Calculated properties

Compound & Symmetry & Theory & Nearest neighbours (Pt–Pt) [Å] & Nearest neighbours (V–Pt) [Å] & Nearest neighbours (Mg–Pt) [Å] \\
\hline
MgVPt14 & P4/mmm, #123 & r²SCAN & 2.73 & 2.73 & 2.75 \\